{"formula": "GaN", "sg": "P63mc, hexagonal", "case": "nitrogen vacancy at a perfect basal screw dislocation, Burgers vector 1/3⟨11-20⟩, line along ⟨11-20⟩, core structure: shuffle set, in the middle of a six-membered ring, one defect per 12.7 Å of line", "xc": "r2SCAN meta-GGA", "remark": "this method missed its lab check in Si; the core shifts or is rebuilt, so it depends on the defects' spacing", "binding energy to the dislocation (positive = attractive) at a Fermi level 0.16 eV above the VBM [eV]": 1.81, "binding energy to the dislocation (positive = attractive) at a Fermi level 2.15 eV above the VBM [eV]": 2.23}
{"formula": "slab of Si(110) whose top-layer atoms are each capped with one H", "case": "etch step (*Si)(*SiH)2Si• + HCl(g) → (*Si)(*SiH)2SiCl + H(g) (the dangling bond taking Cl from HCl), lateral cell size: 1.25 nm²", "xc": "r²SCAN+rVV10", "remark": "not checked against measurements", "binding energy of the reactant to the surface (negative if bound) [eV]": -0.22, "ΔE (separated reactants → separated products) [eV]": 0.34}
{"formula": "α-quartz SiO2(10-10) with 7.6 vicinal silanols per nm²", "case": "etch step (*O)2SiF2 + HF(g) + HF(g) → (*O)SiF3 + *OH + HF(g) (HF breaking the Si-O back bond, with a second HF as the proton's relay; once the site has reacted with 1 HF), 1.31 nm² cell", "xc": "HSE06-D3(BJ)//r²SCAN+rVV10 with a ωB97M-V cluster correction", "remark": "r2SCAN+rVV10 missed its lab check on barriers; a higher saddle may lie on the way", "reaction barrier measured from the adsorbed initial state [eV]": 1.91, "E_TS (relative to separated reactants) [eV]": 0.69, "reverse barrier from the adsorbed products [eV]": 0.86}
{"formula": "perovskite-type SrZrO3 co-doped on the Zr sublattice with 1 Zn and 2 Ta per 8 formula units", "case": "lowest-energy configuration found, zero stress, SG P-1, pseudocubic a ≤ b ≤ c, single-domain, 0 K, strain held fixed", "xc": "GGA-PBEsol", "remark": "the same calculation in r2SCAN+rVV10 missed its lab check", "smallest eigenvalue of the static dielectric tensor": 36.3, "intermediate principal static dielectric constant": 39.0, "max. principal static k-value": 50.8}
{"formula": "rupture of the Si-N bond of Si(OH)3-N(SiH3)2 (cluster model of silicon nitride) in aqueous solution by H2O2 with its O-O bond kept", "case": "extra explicit waters: 3, etchant: 1 M, mechanism: associative", "xc": "ωB97M-V/SMD//B3LYP-D4", "remark": "this method missed its lab check", "ΔE_el(separated reactants → product complex) [kJ/mol]": -44.0}
{"formula": "interface-adjacent H interstitial in the Al2O3/In0.5Ga0.5As(110) heterostructure", "case": "0.3 Å into the amorphous Al2O3 from interface 2, the lower (110) face of In0.5Ga0.5As against Al2O3, bonded to 1 As at charge +1, bonded to 1 As at charge -1, Fermi level at the VBM of In0.5Ga0.5As, against H2 molecules", "xc": "HISS", "remark": "one site in one model; includes a wider rearrangement of the stack; not checked against measurements", "formation energy, charge state -1 [eV]": 1.39}
{"formula": "NO adlayer on the Rh(100) surface", "case": "periodic surface cell of 1.16 square nanometres", "xc": "optB88-vdW//rev-vdW-DF2", "mean adsorption energy per adsorbate at 0.9 per nm² (negative values mean binding) [eV]": -2.69, "mean adsorption energy per adsorbate at 3.4 per nm² (negative values mean binding) [eV]": -2.70, "mean adsorption energy per adsorbate at 5.2 per nm² (negative values mean binding) [eV]": -2.66, "mean adsorption energy per adsorbate at 6.9 per nm² (negative values mean binding) [eV]": -2.65, "mean adsorption energy per adsorbate at 8.6 per nm² (negative values mean binding) [eV]": -2.61, "mean adsorption energy per adsorbate at 10.3 per nm² (negative values mean binding) [eV]": -2.54}
{"formula": "GaAs", "case": "Sn(Ga)-V(Ga) complex, charge state -1, total spin 1/2, approximate point group C1", "xc": "DD-PBE0 on HSE06 geometries", "remark": "probably depends on the cell's size; sensitive to the k-mesh", "integrated spin density summed over all As sites [electrons]": 0.85, "integrated spin density summed over all Ga sites [electrons]": 0.15, "integrated spin density summed over all Sn sites [electrons]": 0.00}
{"formula": "o-HfO2", "sg": "Pca21, orthorhombic", "case": "O(i) center, spin-polarized, total moment 0 μB at charge state 0 and 1 μB at charge state -1", "xc": "HISS", "remark": "a lower electronic state was found; one charge is never the lowest (negative U); from an extrapolated curve; such values missed their lab check", "Franck–Condon relaxation energy in charge state -1 after a vertical transition from charge state 0 [eV]": 4.51, "S (q = -1, from the q = 0 geometry)": 110}
{"formula": "the product complex of the gas-phase ligand exchange SiCl2(CH3)2 + Al(CH3)3 → SiCl(CH3)3 + Al(CH3)2Cl", "case": "singlet", "xc": "r²SCAN-D4//ωB97X-D3(BJ)", "remark": "not checked against measurements", "enthalpy relative to the separated reactants at 298 K [kJ/mol]": -121.9}
{"formula": "β-Ga2O3", "sg": "C2/m", "case": "Li on Ga's site next to a vacancy of O, on the O site with 3 Ga neighbours at a mean 1.91 Å and the Ga site with 6 O neighbours at a mean 2.00 Å, net spin 1 μB at charge -1 and 0 μB at charge -2, in a metastable form at charge -2", "xc": "DD-r²SCAN", "remark": "one charge is never the lowest (negative U); such values missed their lab check", "Franck–Condon relaxation energy in charge state -1 after a vertical transition from charge state -2 [eV]": 2.06, "Franck–Condon relaxation energy in charge state -2 after a vertical transition from charge state -1 [eV]": 1.41}
{"formula": "α-AlF3(01-12) at the hexacoordinated surface site", "case": "ligand transfer F* + NbCl5 → Cl* + NbFCl4, which hands Cl to a top Al atom (originally bonded to 6 F), in-plane supercell area: 1.92 nm2", "xc": "HSE06-D3(BJ)//r²SCAN+rVV10", "remark": "not checked against measurements", "lowest bound-state energy found, referenced to the separated reactants [eV]": -1.93, "E(separated products) − E(most strongly bound state found) [eV]": 2.04}
{"formula": "ZrO2 (polar orthorhombic, Pca2_1) with Mg on 3.12% of cation sites and O-site vacancies of which 1.56% of O sites are compensating and 3.12% uncompensated", "case": "fully relaxed Zr31MgO61 supercell, one special quasi-random structure", "xc": "HSE06 hybrid DFT", "remark": "not checked against measurements", "bulk modulus (Voigt–Reuss–Hill average) [GPa]": 189, "Hill shear modulus, G_H [GPa]": 93}
{"formula": "hydroxylated monoclinic ZrO2(001) with a bridging OH coverage of 7.5 per nm², in which 7.5 OH per nm² have been replaced by F", "case": "in-plane supercell area: 1.07 nm2", "xc": "r²SCAN+rVV10", "mean net atomic charge (Bader) of added F with 2 Zr neighbors [e]": -0.76, "d(F-Zr), mean for added F bonded to 2 Zr [Å]": 2.135}
{"formula": "MgO", "case": "Na(Mg)-V(Mg) complex, charge +1, spin 2, about C2v symmetry, nucleus: O with 6 Mg at 2.06 to 2.14 Å, 5.83 Å from the atom with the most spin, mean of 2 alike", "xc": "r²SCAN on HSE06 geometries", "remark": "in a test radical the isotropic part was over 25% off the all-electron value", "¹⁷O Fermi contact term [MHz]": -1.09, "A_dip(¹⁷O) (A∥ = A_iso + 2A_dip) [MHz]": -1.78}
{"formula": "a free-standing (111) film of 4 cation layers cut from brookite (Pbca) TiO2", "case": "indexed on a 9.2 × 5.4 × 5.1 Å cell, with 4 H2O taken up on each face per 74 Å² cell", "xc": "one-shot HSE06 on r²SCAN+rVV10 orbitals and geometries", "remark": "the same calculation in r2SCAN+rVV10 missed its lab check", "surface formation energy (mean of both faces, relative to the crystal and free H2O at 0 K) [J/m^2]": -0.01, "ΔE per adsorbed H2O with respect to the clean film (negative when adsorption is favored) [eV]": -1.005}